We ran HSE06 on r²SCAN+rVV10 geometries on rutile TiO2 ((101) film strained 25% of the way to the lattice of SnO2, space group P1) (remark: not checked against measurements; its symmetry isn't settled) and found that its calculated band gap is 3.41 eV.